## ZrNH [F-43m], neutral Zr monovacancy (V_Zr), cell size N_atoms = 48
DFT (r2SCAN) results
mean outward relaxation of the nearest neighbours around the defect: 0.042 Å
maximum host-atom displacement: 0.202 Å

## Rh6PtGa [C2/m], neutral Ga antisite on the Rh site (Ga_Rh) (next to 2 Ga, 2 Pt and 8 Rh), cell size N_atoms = 32
DFT (r2SCAN) results
mean outward relaxation of the nearest neighbours around the defect: 0.005 Å
maximum host-atom displacement: 0.095 Å

## MgLaZnIn2 [I-4m2], neutral Zn monovacancy (V_Zn), cell size N_atoms = 25
DFT (r2SCAN) results
mean outward relaxation of the nearest neighbours around the defect: -0.152 Å
maximum host-atom displacement: 0.176 Å

## NiSiO3 [C2/c], neutral O monovacancy (V_O) (site 3 of 3), cell size N_atoms = 40
hybrid DFT (HSE06) results
mean outward relaxation of the nearest neighbours around the defect: -0.244 Å
maximum host-atom displacement: 0.364 Å

## GeSi7C7Sn [Cm], neutral Sn-on-Si antisite (site 2 of 7), 48-atom cell
DFT (r2SCAN) results
mean outward relaxation of the nearest neighbours around the defect: 0.205 Å
maximum host-atom displacement: 0.218 Å

## In7AlP8 [Fmm2], neutral In monovacancy (V_In) (site 2 of 3), cell size N_atoms = 32
DFT (r2SCAN) results
mean outward relaxation of the nearest neighbours around the defect: -0.207 Å
maximum host-atom displacement: 0.282 Å

## Pb4SSeTe2 [P2/m], neutral Se antisite on the S site (Se_S), cell size N_atoms = 32
DFT (r2SCAN) results
mean outward relaxation of the nearest neighbours around the defect: 0.053 Å
maximum host-atom displacement: 0.057 Å

## Pb3SnTe4 [Cmmm], neutral Pb monovacancy (V_Pb) (site 2 of 2), cell size N_atoms = 32
DFT (r2SCAN) results
mean outward relaxation of the nearest neighbours around the defect: 0.099 Å
maximum host-atom displacement: 0.196 Å

## Mg4Sn3Ge3O16 [P3m1], neutral Mg monovacancy (V_Mg) (site 1 of 4), cell size N_atoms = 26
DFT (r2SCAN) results
mean outward relaxation of the nearest neighbours around the defect: 0.165 Å
maximum host-atom displacement: 1.067 Å

## MgScPtCu [F-43m], neutral Pt-on-Mg antisite, 32-atom cell
DFT (r2SCAN) results
mean outward relaxation of the nearest neighbours around the defect: 0.038 Å
maximum host-atom displacement: 0.097 Å

## Ga4Al4Se7S [P3m1], neutral Se antisite on the Ga site (Se_Ga) (site 1 of 4), cell size N_atoms = 48
r2SCAN+D3(BJ) results
mean outward relaxation of the nearest neighbours around the defect: 0.233 Å
maximum host-atom displacement: 0.481 Å

## HfTaSe3Te [P3m1], neutral Se monovacancy (V_Se) (site 3 of 3), cell size N_atoms = 24
r2SCAN+D3(BJ) results
mean outward relaxation of the nearest neighbours around the defect: -0.175 Å
maximum host-atom displacement: 0.209 Å